Computed values

| Compound | Symmetry | System | Functional | Minimum carbon–nitrogen separation within the combined coordination environment of C and its starting site [angstrom] | Stretching constant k(C–N) for the nearest N among atoms neighboring C or its starting site [eV/Å²] | Length of each of the 2nd through 3rd shortest C–N contacts, counting neighbors of C and of its unrelaxed position [angstrom] | Spring constant for stretching between carbon and each of the 2nd through 3rd closest nitrogen atoms adjacent to it or to its initial position [eV/Å²] | d(C–N) for the 4th closest N atom among the neighbours of C and of its initial site [angstrom] | C–N stretching force constant for the 4th nearest N among the neighbors of C and of its initial site [eV/Å²] |
|---|---|---|---|---|---|---|---|---|---|
| wurtzite InN | P63mc | C on In's site, charge +1, C relaxed off the site | r2SCAN | 1.40 | 13.6 | 1.42 | 11.2 | 3.01 | -0.6 |